Computed values

[r2SCAN+rVV10] monoclinic Ba6BiP3 in P21/m, monoclinic: formation energy = -1.22 eV per atom